DFT results

compound  space group  case  functional  dimensionless figure of merit at 600 K, optimised over electron concentration, with the phonon thermal conductivity scaled from 300 K
Cu2CdSiTeSe3  Cm  -  derived from AMSET without the carriers' screening of phonons (r²SCAN's bands fitted to HSE06's, with spin-orbit coupling), and from the phonons' Boltzmann equation (r²SCAN)  0.24
anduoite (RuAs2)  -  -  derived from AMSET without the carriers' screening of phonons (r²SCAN's bands fitted to HSE06's, with spin-orbit coupling), and from the phonons' Boltzmann equation (r²SCAN)  0.090
perovskite BaHfS3  -  temperature: 300  derived from AMSET without the carriers' screening of phonons (r²SCAN's bands fitted to HSE06's, with spin-orbit coupling), and from the phonons' Boltzmann equation (r²SCAN+rVV10)  0.46
ordered Rb0.5Na0.5SnSb  P3m1  temperature: 300  derived from AMSET without the carriers' screening of phonons (r²SCAN's bands fitted to HSE06's, with spin-orbit coupling), and from the phonons' Boltzmann equation (r²SCAN+rVV10)  1.76
CuPdSe2Cl  Pnma  temperature: 300  derived from AMSET without the carriers' screening of phonons (r²SCAN's bands fitted to HSE06's, with spin-orbit coupling), and from the phonons' Boltzmann equation (r²SCAN+rVV10)  0.43
MgZn2As2  P-3m1  temperature: 300  derived from AMSET without the carriers' screening of phonons (r²SCAN's bands fitted to HSE06's, with spin-orbit coupling), and from the phonons' Boltzmann equation (r²SCAN)  0.86
chalcopyrite CuGaTe2  I-42d  temperature: 300  derived from AMSET without the carriers' screening of phonons (r²SCAN's bands fitted to HSE06's, with spin-orbit coupling), and from the phonons' Boltzmann equation (r²SCAN)  0.16